1. AgVS2 (P63/mmc, no. 194): r²SCAN+rVV10 formation energy -0.83 eV per atom
2. Cs2ZnO2 (Ibam, no. 72), temperature: 900, bands: hse06, carriers: electrons, doping: 19: AMSET without the carriers' screening of phonons (r²SCAN's bands fitted to HSE06's, with spin-orbit coupling) AMSET-predicted Seebeck coefficient α at 900 K for 10¹⁹ cm⁻³ electron doping -303 μV K⁻¹, AMSET power factor at 900 K and optimal electron doping 1.4 μW/(cm K²), peak n-type thermoelectric power factor S²σ at 900 K along the most favorable axis, from AMSET 1.5 μW/(cm K²), AMSET peak σS² along the most favourable axis divided by σS² along the least favourable axis at equal n-type doping and 900 K 1.1, peak n-type ZT at 900 K with an assumed lattice thermal conductivity 0.11